DFT results

Crystal & Case & Theory & Eckart-barrier tunneling enhancement factor at the highest saddle point at 100 °C & Eckart-barrier tunneling enhancement factor at the highest saddle point at 200 °C & Eckart-barrier tunneling enhancement factor at the highest saddle point at 300 °C & Eckart-barrier tunneling enhancement factor at the highest saddle point at 400 °C \\
\hline
gas-phase ligand exchange Ir(acac)(cod) + SiH2Cl2 → Ir(cod)Cl + SiH2ClOC(CH3)(CHC(CH3)(O)) & acac: acetylacetonate, cod: 1,5-cyclooctadiene & ωB97M-V//ωB97X-D3(BJ) & 1 & 1 & 1 & 1 \\